| Compound | Space group | Functional | Density of states at the Fermi level [per eV per atom] |
|---|---|---|---|
| yttrium scandium silicide Y$_{2}$ScSi$_{2}$ | #71 | r²SCAN | 0.44 |
| intermetallic MnCuAu$_{4}$ | #12 | r²SCAN | 0.35 |
| LaPdAgAu | R3m | r²SCAN | 0.37 |
| TiRh2Zn | P4/mmm | r²SCAN | 0.12 |
| calcium rhodium platinum silicide Ca$_{2}$RhPt$_{3}$Si$_{4}$ | #115 | r²SCAN | 0.31 |
| intermetallic La$_{2}$Pd$_{5}$Cu$_{2}$In | #127 | r²SCAN | 0.33 |
| lanthanum magnesium rhodium antimonide La$_{2}$MgRh$_{4}$Sb$_{3}$ | #115 | r²SCAN | 0.54 |
| intermetallic Sc$_{3}$Au$_{4}$Zn$_{2}$In$_{2}$ | #164 | r²SCAN | 0.52 |
| lanthanum palladium copper germanide LaPdCuGe$_{2}$ | #129 | r²SCAN | 0.36 |
| LaCuPO | P4/nmm | r²SCAN | 0.36 |
| lanthanum ruthenium palladium germanide La$_{3}$Ru$_{2}$Pd$_{2}$Ge$_{4}$ | #71 | r²SCAN | 0.55 |
| intermetallic AgAu$_{2}$In$_{2}$ | #127 | r²SCAN | 0.30 |